{"compound": "Mo3S2Te4", "space_group": "P3m1", "system": "at 1.5 GPa", "method": "HSE06+D3(BJ)", "computed band gap [eV]": 0.00}
{"compound": "C4Se6", "space_group": "P21/c, no. 14", "method": "r²SCAN+D3(BJ)", "remark": "doubtful: it relaxed to a cell whose proportions differ from the given one's by over 8%", "V/N [Å³/atom]": 21.8}
{"compound": "HgLiTlTe2", "space_group": "I-4m2, no. 119", "method": "HSE06", "computed minimum direct band gap [eV]": 1.683, "directionally averaged hole effective mass (harmonic mean) [m0]": 0.337}
{"compound": "Ti2NbCo8Al", "space_group": "Fmmm", "system": "-1% biaxial strain in the (001) plane", "method": "PBEsol", "DOS near EF (about ±0.4 eV) [states/eV per atom]": 1.027, "E(ε) − E(0) [meV/atom]": 2.459, "mean in-plane stress σ∥ (positive = tensile) [GPa]": -3.469}
{"compound": "Pb4H6Cl10Si4", "space_group": "P-1, no. 2", "method": "B3PW91", "computed band gap [eV]": 3.33}
{"compound": "AlAu2Pd2", "space_group": "I4/mmm, no. 139", "method": "HSE06", "DOS near EF (about ±0.2 eV) [states/eV per atom]": 0.246}
{"compound": "Ca3SiO5", "space_group": "I4/mcm, no. 140", "method": "PBEsol", "bulk modulus B0 [GPa]": 104}
{"compound": "AlScSi2", "space_group": "P-3m1, no. 164", "system": "lattice parameters set to YAlSi2 values", "method": "HISS", "remark": "doubtful: the k-mesh, or the interpolation on it, may be too coarse", "DOS near EF (about ±0.2 eV) [states/eV per atom]": 0.175}
{"compound": "In4SiS4", "space_group": "Cc", "method": "SevenNet-l3i5 (machine-learned potential)", "heat of formation [eV/atom]": -0.47}
{"compound": "Pt5Gd2Si2", "space_group": "P4/mmm, no. 123", "method": "PBEsol", "heat of formation [eV/atom]": -1.10}
{"compound": "Be3MgSe4", "space_group": "P-43m, no. 215", "system": "(001) plane strained biaxially by +3%, remaining dimensions unchanged", "method": "rSCAN", "directionally averaged hole effective mass (harmonic mean) [m0]": 0.502, "E(ε) − E(0) [meV/atom]": 15.98, "mean in-plane stress σ∥ (positive = tensile) [GPa]": 4.242}
{"compound": "BaSbTe2F", "space_group": "P4/mmm, no. 123", "method": "PET-MAD-S 1.6 (machine-learned potential)", "polycrystalline shear modulus in the Voigt-Reuss-Hill approximation [GPa]": 23.51, "Young's modulus (Voigt–Reuss–Hill average) [GPa]": 60.48, "second-order elastic constant C11 [GPa]": 102.8, "second-order elastic constant C12 [GPa]": 23.22, "second-order elastic constant C13 [GPa]": 14.01, "second-order elastic constant C33 [GPa]": 116.9}
{"compound": "orthorhombic FeSi2", "system": "(010) plane strained biaxially by -3%, remaining dimensions unchanged", "method": "PBEsol", "computed minimum direct band gap [eV]": 0.995, "experimental value": "unstrained FeSi2 (Cmce): smallest direct gap 0.83 eV"}
{"compound": "PbRbP", "space_group": "P63mc, no. 186", "method": "PBEsol", "heat of formation [eV/atom]": -0.26}
{"compound": "Lu4CO3", "space_group": "Cmmm", "method": "SevenNet-0 (machine-learned potential)", "polycrystalline shear modulus in the Voigt-Reuss-Hill approximation [GPa]": 67.11, "Young's modulus (Voigt–Reuss–Hill average) [GPa]": 173.6, "Hill-averaged Poisson ratio": 0.293, "polycrystalline longitudinal sound velocity [km s⁻¹]": 4.430, "transverse wave speed cT in a polycrystalline solid [km s⁻¹]": 2.397, "Debye temperature (elastic) [K]": 334.4}
{"compound": "Mg2Ge2NSb3", "space_group": "C2, no. 5", "method": "PBEsol", "heat of formation [eV/atom]": -0.11}
{"compound": "HfZrCo4", "space_group": "P-3m1", "method": "OFR2", "remark": "doubtful: it includes the strain energy of another functional's geometry", "heat of formation [eV/atom]": -0.32}
{"compound": "Co2Pt2Ni3", "space_group": "R-3m", "system": "-3.6% uniaxial strain along [1-100], other dimensions held", "method": "PBEsol+DMFT", "largest long-lived d-shell local moment in the paramagnetic state [μ_B]": 1.226, "largest equal-time local magnetic moment of any d shell [μ_B]": 1.769, "m*/m_band": 2.638}
{"compound": "chalcopyrite AlAgS2", "system": "3 GPa", "method": "HSE06", "computed minimum direct band gap [eV]": 3.308, "experimental value": "AlAgS2 (chalcopyrite, I-42d) at ambient pressure: band gap 3.13 eV"}
{"compound": "C2H6Cd", "space_group": "P21/c, no. 14", "system": "2 GPa", "method": "optPBE-vdW", "computed minimum direct band gap [eV]": 3.799}
{"compound": "BaMg2Au3", "space_group": "P4/mmm", "method": "r²SCAN", "cell length a [Å]": 3.471, "cell parameter along the c axis [Å]": 10.76, "crystallographic density Dx [g cm⁻³]": 9.954, "mean distance to the closest neighbouring atom [Å]": 2.943}
{"compound": "CuNiRh6", "space_group": "C2/m, no. 12", "method": "PBEsol", "heat of formation [eV/atom]": 0.04}
{"compound": "Pt2SnHfS8", "space_group": "P2/m, no. 10", "method": "rev-vdW-DF2", "heat of formation [eV/atom]": -0.77}
{"compound": "PtSn2VS8", "space_group": "P2/m, no. 10", "system": "uniaxially strained by -2.4% along [100]", "method": "r²SCAN+rVV10", "DOS near EF (about ±0.4 eV) [states/eV per atom]": 0.274, "electron spin polarization in an energy window around EF [%]": 55.25, "highest spin moment of any atom [μ_B]": 1.262, "E(ε) − E(0) [meV/atom]": 4.634, "uniaxial stress (tension positive) [GPa]": -2.950}